With HSE06 on r²SCAN geometries, we obtain for a Ga atom (neighbours O at 1.84, 1.85, 1.85 and 1.88 Å; nearest metal Zn at 2.92 Å; 2.62 Å from the defect) at interstitial H (charge 0; as H on metal; nearest metals Zn at 1.7 Å, Ga at 2.1 Å, Ga at 2.6 Å, In at 2.9 Å and In at 3.3 Å) in melt-quenched amorphous InGaZnO₄ (quench rate 3 K/ps) (remark: a learned potential made the glass; the structure isn't a minimum in HSE06; this method's Ga and In couplings were 30 to 70% too small in two measured radicals; the isotropic part lacks core polarization; this form is never the stable one in HSE06) an a_iso for ⁶⁹Ga of -30.2 MHz, a smallest-magnitude ⁶⁹Ga A-tensor principal value of -29.3 MHz, an intermediate-magnitude principal value of the ⁶⁹Ga hyperfine tensor of -30.5 MHz and a ⁶⁹Ga hyperfine tensor eigenvalue of greatest magnitude of -30.9 MHz.